TlTaO3 (R3m) by r²SCAN -> average volume per atom 13.4 Å³ per atom